DFT results

When a Zn atom (bonded to 4 O at 1.87 to 2.09 Å) in amorphous InGaZnO4 quenched at 270 K/ps (defect-free, quenched sample 4) is calculated with r²SCAN (remark: such values missed their lab check; a learned potential made the glass), the quadrupole coupling C_Q of ⁶⁷Zn is 34.5 MHz and the field-gradient asymmetry η is 0.79.